HSE06-D3(BJ)//r2SCAN+rVV10 run on hydroxylated α-Al2O3(0001), with 15.3 bridging OH per nm², reaction O-H* + HfI4 → O-HfI3* + HI (first ligand exchange), 1.37 nm² cell (remark: not checked against measurements) finished: reaction energy ΔE, separated reactants → separated products = -1.92 eV, ΔE_rxn from the separated reactants to the separated products, at the most favourable site found = -2.52 eV, energy of reaction from isolated reactants to adsorbed products, before any product desorbs = -2.46 eV, desorption energy of the gaseous product = 0.54 eV
r2SCAN+rVV10 run on AlN(0001) with 0.75 ML NH2 + 0.25 ML NH3 on the surface Al atoms, reaction N-H* + Ru(EtCp)(NC4H4) → N-Ru(EtCp)* + pyrrole (Ru(EtCp)(NC4H4) = (ethylcyclopentadienyl)(pyrrolyl)ruthenium), supercell area of 1.00 nm² (remark: not checked against measurements; the polar slab has an unscreened field) finished: ΔE_rxn (separated reactants → separated products, surface annealed) = 0.94 eV
HSE06-D3(BJ)//r2SCAN+rVV10 run on amorphous SiO2 surface bearing 4.1 OH groups per nm², reaction O-[C3H9Si]* + Hf(MeCp)2Me2 → O-Hf(MeCp)2Me* + [C3H9Si]Me (Hf(MeCp)2Me2 = dimethylbis(methylcyclopentadienyl)hafnium) at a full inhibitor layer of (dimethylamino)trimethylsilane (bound by SiMe3(NMe2) + H* → SiC3H9* + C2H7N; 2.8 per nm²), less one molecule per cell,, supercell area of 1.45 nm² (remark: not checked against measurements; one patch of a glass that a learned potential made; the slab has a lower form) finished: reaction energy to the adsorbed products, relative to the separated reactants = -1.46 eV, overall reaction energy, separated reactants to separated products = -0.90 eV
rev-vdW-DF2 run on the reaction CCCCC* → CCC* + C2* on Co/Si-terminated CoSi(100) (remark: not checked against measurements) finished: energy change of the surface reaction, each species adsorbed on its own = -0.04 eV